When an In atom (neighbours O at 2.06, 2.14, 2.22 and 2.28 Å; H at 1.77 Å; nearest metal Zn at 3.04 Å; 1.77 Å from the defect) at an O vacancy holding two H (charge 0; as two H on metals; the missing O was bonded to 3 In and 1 Zn; nearest metals In at 2.1 Å, Zn at 2.1 Å, In at 2.2 Å, In at 2.6 Å and Zn at 2.9 Å) in amorphous In-Zn oxide (In:Zn = 1:3) is calculated with r2SCAN (remark: not checked against measurements; a learned potential made the glass; with the core hole its sign may differ), the initial-state In 1s core-level shift (CLS) from the mean In binding energy in the defect-free film is 0.28 eV and the initial-state ΔBE(In 1s) vs. the same atom without the defect is 0.11 eV.